Calculated properties

[r2SCAN+rVV10 on r2SCAN geometries] ruthenium interstitial in amorphous Y₂Si₂O₇, mean over cells' lowest sites (remark: not checked against measurements; a learned potential made the glass): (4+/3+) thermodynamic transition level above the valence band edge = 0.74 eV, (3+/2+) thermodynamic transition level above the valence band edge = 1.45 eV, (2+/+) thermodynamic transition level above the valence band edge = 2.50 eV, (+/0) thermodynamic transition level above the valence band edge = 2.99 eV, (0/-) thermodynamic transition level above the valence band edge = 3.19 eV
[dielectric-dependent range-separated hybrid r2SCAN] Sn-for-S substitution in a freestanding 2H-phase MoS₂ monolayer (remark: such values missed their lab check): (0/-) thermodynamic transition level above the valence band edge = 1.90 eV, (0/-) thermodynamic transition level below the conduction band edge = 0.85 eV, CTL (0/-1) w.r.t. vacuum = -4.76 eV, (-/2-) thermodynamic transition level above the valence band edge = 2.84 eV, (-/2-) thermodynamic transition level below the conduction band edge = -0.09 eV, CTL (-1/-2) w.r.t. vacuum = -3.82 eV
[HSE06] 4H-SiC (P63mc), vacancy of Si, in its lowest form at each charge (remark: its two charges lie on unlike sites or axes; not checked against measurements): (-/2-) thermodynamic transition level above the valence band edge = 2.39 eV, pressure coefficient of the (-1/-2) charge transition level with respect to the valence band edge = 7 meV/GPa, pressure coefficient of the (-1/-2) transition level relative to the conduction band, as depth below the CBM = -5 meV/GPa
[HSE06] Ge-for-Se substitution in a freestanding 2H-phase WSe₂ monolayer (remark: such values missed their lab check): (-/2-) thermodynamic transition level above the valence band edge = 2.15 eV, (-/2-) thermodynamic transition level below the conduction band edge = -0.07 eV, CTL (-1/-2) w.r.t. vacuum = -3.33 eV
[r2SCAN+rVV10] an adatom of Hf on free-standing monolayer 2H-MoSe2 (remark: such values missed their lab check): (2+/+) thermodynamic transition level above the valence band edge = -0.32 eV, (2+/+) thermodynamic transition level below the conduction band edge = 1.89 eV, CTL (+2/+1) w.r.t. vacuum = -5.90 eV
[r2SCAN with HSE06 band edges + a hydrogenic model with r2SCAN's band mass] wurtzite zinc oxide (P6₃mc), gallium replacing zinc (Ga_Zn) (remark: the host's gap may be too narrow; this method missed its lab check): (+/0) thermodynamic transition level above the valence band edge = 2.51 eV, (+/0) thermodynamic transition level below the conduction band edge = 0.03 eV; vs measured: ZnO (P63mc): defect level below the conduction band = 55 meV, or 0.055 eV (for Ga, shallow donor); ZnO (wurtzite, P63mc): defect level below the conduction band = 54.6 meV (for Ga, 4.2 K, shallow donor, Zn site)
[DD-RSH-CAM] zincblende GeSi, gadolinium-on-germanium substitution (remark: not converged with the cell's size; a charge may not be stable; this method missed its lab check; 4f levels left out): (+/0) thermodynamic transition level above the valence band edge = 0.24 eV, (+/0) thermodynamic transition level below the conduction band edge = 0.77 eV, (0/-) thermodynamic transition level above the valence band edge = 0.29 eV, (0/-) thermodynamic transition level below the conduction band edge = 0.72 eV
[HSE06] quartz (silica) (P3₂21), nitrogen replacing oxygen (N_O), in its lowest form at each charge (remark: not checked against measurements): (+/0) thermodynamic transition level above the valence band edge = 1.34 eV, pressure coefficient of the (+1/0) charge transition level with respect to the valence band edge = -5 meV/GPa, pressure coefficient of the (+1/0) transition level relative to the conduction band, as depth below the CBM = 110 meV/GPa
[HSE06] orthorhombic tantalum(V) nitride, tungsten in an interstitial position (Wᵢ) (remark: a lower state may be missing; spin-orbit coupling matters here, and is left out; less sure for a partly filled d or f shell; a charge may not be stable; this method missed its lab check): (5+/4+) thermodynamic transition level above the valence band edge = 1.20 eV, (5+/4+) thermodynamic transition level below the conduction band edge = 1.07 eV
[rev-vdW-DF2] W_Hf defect in a free-standing 1T-HfSe₂ monolayer (remark: such values missed their lab check): (2+/+) thermodynamic transition level above the valence band edge = -0.37 eV, (2+/+) thermodynamic transition level below the conduction band edge = 0.94 eV, CTL (+2/+1) w.r.t. vacuum = -6.06 eV, (+/0) thermodynamic transition level above the valence band edge = 0.01 eV, (+/0) thermodynamic transition level below the conduction band edge = 0.56 eV, CTL (+1/0) w.r.t. vacuum = -5.68 eV
[r2SCAN] borosilicate glass with four B for every 15 Si, containing one interstitial Zn atom, mean over cells' lowest sites (remark: not checked against measurements; the glass is a bond-switching model): (2+/+) thermodynamic transition level above the valence band edge = 2.19 eV, (+/0) thermodynamic transition level above the valence band edge = 2.30 eV
[r2SCAN+rVV10] interstitial Fe inside the layer in free-standing monolayer 2H-WS2 (remark: the same atoms are lower as another defect; such values missed their lab check): (2+/+) thermodynamic transition level above the valence band edge = -0.50 eV, (2+/+) thermodynamic transition level below the conduction band edge = 2.48 eV, CTL (+2/+1) w.r.t. vacuum = -6.46 eV, (+/-) thermodynamic transition level above the valence band edge = 1.12 eV, (+/-) thermodynamic transition level below the conduction band edge = 0.85 eV, CTL (+1/-1) w.r.t. vacuum = -4.83 eV